First-principles data

HSE06 predicts that CaZrP2O8 (C2/m, No. 12) has a theoretical energy gap of 5.6 eV.
HSE06 gives LiCd2GaTe4 (I-42m, No. 121) (at a pressure of 6 GPa) a theoretical energy gap of 2.4 eV.
WC gives MgGaBi (F-43m) a theoretical energy gap of 0.3 eV.
HISS gives MgCd2HgTe4 (P-42m) (at 3 GPa) a theoretical energy gap of 2.0 eV.